First-principles data

Q: What does hybrid DFT (HSE06) give for neutral Zn on the Ga site in Zn2Ga in I4/mmm, No. 139 (27-atom cell, Ga-rich) (remark: doubtful: it includes the strain energy of another functional's geometry)?
A: The energy of formation is -0.2 eV.

Q: What does BEEF-vdW give for a neutral Se vacancy in KScSeTe in R3m (28-atom cell) (remark: doubtful: the moment doesn't fit the electron count, so bands are partly filled on this k-mesh)?
A: The net spin magnetic moment per cell is 1.733 μ_B and the maximum atom-resolved spin moment is 0.153 μ_B.

Task: estimate the DFT-PBEsol result for a (11-20)-oriented BaMnP2S8 surface in P-3, No. 147 (8.7 Å film).
Answer: E_vac − E_VBM 5.7 eV

Task: estimate the DFT-PBEsol result for Cu12Al3Sn in P-6m2, No. 187.
Answer: density of states within about 0.4 eV of the Fermi energy 0.288 states/eV per atom